tetragonal Ir1 Ru1 Y2 (P4/mmm) | r²SCAN | electric field gradient Vzz at Ir: -7.00 ×10²¹ V/m² | asymmetry parameter η of the Ir EFG tensor: 0.00 | magnitude of CQ(Ir): 138 MHz | highest-frequency Ir NQR line: 69.0 MHz
monoclinic Sc3 Se2 Y1 (C2/m) | r²SCAN | electric field gradient Vzz at Y: -3.35 ×10²¹ V/m² | asymmetry parameter η of the Y EFG tensor: 0.40
orthorhombic Au1 Ca2 (Pnma) | r²SCAN | electric field gradient Vzz at Au: -6.95 ×10²¹ V/m² | asymmetry parameter η of the Au EFG tensor: 0.01 | magnitude of CQ(Au): 92.0 MHz | highest-frequency Au NQR line: 46.0 MHz
rhombohedral F12 Hg1 Na6 (R-3) | r²SCAN | electric field gradient Vzz at Hg: 8.86 ×10²¹ V/m² | asymmetry parameter η of the Hg EFG tensor: 0.00
monoclinic Ir1 Ni5 Rh4 (C2/m) | r²SCAN | electric field gradient Vzz at Ir: -3.05 ×10²¹ V/m² | asymmetry parameter η of the Ir EFG tensor: 0.80 | magnitude of CQ(Ir): 60.2 MHz | highest-frequency Ir NQR line: 33.1 MHz
tetragonal Au1 Ga1 Ni2 (P4/mmm) | r²SCAN | electric field gradient Vzz at Au: -16.6 ×10²¹ V/m² | asymmetry parameter η of the Au EFG tensor: 0.00
tetragonal Ag1 Fe2 Pt9 (P4/mmm) | r²SCAN | electric field gradient Vzz at Fe: -0.13 ×10²¹ V/m²
rhombohedral Au2 Ca4 Pd1 (R-3m) | r²SCAN | electric field gradient Vzz at Au: -5.23 ×10²¹ V/m² | asymmetry parameter η of the Au EFG tensor: 0.00